Simulation summary

- the gas-phase protolysis SiH2ClOH + H2O → SiH2(OH)2 + HCl: transition-state theory with Eckart tunneling on ωB97M-V//ωB97X-D3(BJ) (remark: this method missed its lab check on rates) base-10 logarithm of the high-pressure-limit probability of reaction per collision at 100 °C -14.2, base-10 logarithm of the high-pressure-limit probability of reaction per collision at 200 °C -12.3, base-10 logarithm of the high-pressure-limit probability of reaction per collision at 300 °C -11.0, base-10 logarithm of the high-pressure-limit probability of reaction per collision at 400 °C -10.1
- 4H-CSi, P–Sc defect pair (P_{Si}–Sc_{Si}), 4H polytype, charge 0, on the Si site with 4 C at 1.88 to 1.89 Å, atom: Sc with 4 C at 2.10 to 2.14 Å, part of the defect: r2SCAN ΔSCF (remark: such values missed their lab check, which had only other elements) Sc 2p core-level binding energy shift relative to substitutional Sc on the Si site in charge state -1 0.49 eV, Sc 2p BE shift due to initial-state effects, relative to the Sc-on-Si defect at q = -1 0.49 eV, core-hole screening contribution to the Sc 2p binding-energy shift with respect to substitutional Sc_Si with charge -1 0.00 eV
- NZr in Fm-3m, Cu substituting for Zr at the cation-centred (111) coherent twin boundary: RPBE on r2SCAN geometries (remark: not checked against measurements; the reference site may not be converged; a lower structure may be missing) E_seg at the site nearest the fault plane, negative for binding 0.524 eV, ΔE_seg (most favorable site near the fault, negative = segregation favored) 0.053 eV
- hydroxylated anatase TiO2(001), with 4.7 terminal OH per nm², surface Ti atom (bonded to 5 O, and to F of the adsorbate; 1.6 Å below the adsorbate-free surface's top heavy atom) beside intact adsorbed XeF2, coverage 0.78 per nm²: HSE06 ΔSCF on r2SCAN+rVV10 geometries (remark: its lab check passed, but had no case like this; the real surface's full reconstruction is left out; its calibration, in a metal, may not carry over; at best metastable, as a reacted form is lower; less sure for a transition metal in a compound) Ti 2p3/2 binding energy (referenced to the vacuum level of the adsorbate-free surface, calibrated to one measured line) 463.70 eV
- AlN, C–Li defect pair (C_{N}–Li_{Al}), charge -2, C3v symmetry, atom: the defect's C, with 3 Al and 1 Li as neighbours: r2SCAN meta-GGA largest wavenumber from the one-atom partial Hessian (rest of the lattice frozen) 774 cm-1, Einstein wavenumber along the intermediate principal axis (all other atoms fixed) 771 cm-1, single-atom vibrational frequency in the softest direction with all other atoms frozen 477 cm-1
- diffusion of the Cu vacancy along the coincidence interface of Al-terminated θ-CuAl2(001) with Ta-terminated WC-type TaN(0001), matched at 3:15 surface cells, rotated by 15°, TaN strained by 0.1% and -3.7%: RPBE (remark: the same calculation in r2SCAN missed its lab check; an idealized interface) ΔE_seg (reference: same defect in bulk CuAl₂, negative = segregation favored) -0.52 eV
- the aqueous cleavage of the Si-N bond of Si(NH2)(OH)2-NHSiH3 (a cluster model of silicon nitride) by HO2⁻ (keeping its O-O bond), 3 further explicit waters, etchant at 1 mol/L, associative path: B3LYP-D4/C-PCM (remark: this method missed its lab check; a deeper minimum may come first, from which it would be higher; ωB97M-V's Si-N barriers are far below those from measured etch rates) Gibbs free energy increase at 25 °C between the two points that define the ωB97M-V barrier 49.4 kJ/mol
- vanadium adatom on platinum (100): transition-state theory on PBEsol with r2SCAN+rVV10's prefactor (remark: the same calculation in r2SCAN+rVV10 missed its lab check on barriers; functionals disagree on its spin) hopping rate per path in the easiest direction at 25 °C 1.2e-12 s⁻¹, hopping rate per path in the easiest direction at 100 °C 1.1e-07 s⁻¹, hopping rate per path in the easiest direction at 250 °C 0.049 s⁻¹, hopping rate per path in the easiest direction at 400 °C 67 s⁻¹
- GaN, Fe–H defect pair (Fe_{Ga}–Hᵢ), net spin 5 μB at charge +1 and 4 μB at charge 0, in a metastable form at charge 0: r2SCAN meta-GGA (remark: such values missed their lab check) 0 K emission peak width (FWHM) for capture of a VBM hole by the 0 charge state 0.34 eV
- Mo(N(CH₃)₂)4(NH₃)* ⟶ Mo(N(CH₃)₂)4(NH₂)* + H* at the Mo/N-terminated β-phase Mo₂N(001) surface: harmonic transition-state theory on RPBE//rev-vdW-DF2 (remark: the barrier may be far too high, as the path may not begin at the reactant's lowest pose; only an estimate, as no saddle converged) log10(kf/s⁻¹) at 200 °C 7.7, log10(kf/s⁻¹) at 300 °C 8.6, log10(kf/s⁻¹) at 400 °C 9.2, log10(k_rev/s⁻¹) at 300 °C, per site at unit coverages -2.4
- amorphous Ga2O3, Ga atom (bonded to 4 O; 3.31 Å from the defect) at an O vacancy (charge +2; the missing O was bonded to 3 Ga; nearest metals Ga at 2.3 Å, Ga at 2.3 Å, Ga at 2.5 Å, Ga at 3.1 Å and Ga at 3.1 Å): r2SCAN meta-GGA (remark: such values missed their lab check; a learned potential made the glass) NQCC C_Q for Ga-71 28.9 MHz, asymmetry parameter of the nuclear quadrupole interaction 0.67
- amorphous phase of In-Ga-Zn-O with 1:4:1 cation stoichiometry, 12 In atoms, defect-free, quenched sample 7: r2SCAN with semicore states (remark: such values missed their lab check, which had only other elements; a learned potential made the glass) average absolute nuclear quadrupole coupling constant C_Q of ¹¹⁵In across all sites 197 MHz, mean indium-115 quadrupolar coupling magnitude C_Q for the 6 atoms with 5 oxygen nearest neighbours 186 MHz, mean indium-115 quadrupolar coupling magnitude C_Q for the 6 atoms with 6 oxygen nearest neighbours 207 MHz